1. Au3YP2 (C2/c): r²SCAN+rVV10 theoretical band gap 0.00 eV
2. Co4Mn2SiAs (I41/amd): r²SCAN theoretical band gap 0.00 eV
3. Cu2Ru2O5 (C2): r²SCAN theoretical band gap 0.00 eV
4. CuAg2F6 (Pnnn): HSE theoretical band gap 0.44 eV
5. Be5BO5N (P3m1): r²SCAN theoretical band gap 7.76 eV
6. AlSiNSeF2 (Pm): r²SCAN+rVV10 theoretical band gap 2.49 eV
7. ZrScY2O5N (P31m): HSE theoretical band gap 3.36 eV
8. Ta3Sc (P4/nmm): r²SCAN theoretical band gap 0.00 eV